4H-silicon carbide, antisite carbon on the silicon sublattice paired with substitutional oxygen on the carbon site, 4H structure, net charge +1, Cs-symmetric geometry
functional: HSE06 at r2SCAN's lattice
average distance between the defect C atom and 3 neighboring C atoms: 1.569 angstrom
interatomic distance d_O–Si from the defect O, averaged over 3 adjacent Si atoms: 1.834 angstrom